Fe2 Mn1 Si1 (Fm3̄m), biaxially strained by -1.6% in the (110) plane | PBEsol+DMFT | largest long-lived d-shell local moment in the paramagnetic state 2.609 μ_B | maximum equal-time d-shell moment 2.967 μ_B
Co1 Ru7 (Fm3̄m) | PBEsol | lowest zone-center optical phonon frequency (negative if imaginary) 111.6 cm-1
Lu5C (R-3m) | HSE06 | volume 26.0 Å3/atom
AgZnAsO4 (I-4) | HSE06 | calculated Eg 2.79 eV
Ca1 F6 Hg1 Sr1 (Imm2) | TM | E_form -3.20 eV/atom
CdAlGaSe3Te (P1), -1.5% biaxial strain in the (100) plane | PBEsol | lowest zone-center optical phonon frequency (negative if imaginary) 56.54 cm-1 | mean clamped-ion dielectric constant 7.733 | directionally averaged long-wavelength refractive index 2.781
C2 Eu1 (I4/mmm), biaxially strained by +3% in the (001) plane | PBEsol | out-of-plane strain normal to (001) 0.093 %
InSbSe4 (C2/m) | optB88-vdW | elastic Debye temperature θD 169.9 K
Al1 As4 Ga2 In2 P1 (Cm) | r2SCAN | mean nearest-neighbour (NN) distance of phosphorus for a coordination number of 4 2.449 Å | mean nearest-neighbour (NN) distance of arsenic for a coordination number of 4 2.530 Å
Hf1 I6 Ru1 (P3̄1m) | rVV10 | c33 45.43 GPa | c44 7.92 GPa | Voigt-Reuss-Hill Poisson ratio ν_VRH 0.261
Au1 Ba2 P1 (Fm3̄m) | PBEsol | me* 0.13 m₀
Ti3Au2 (I4/mmm) | HSE12 | volume 16.9 Å3/atom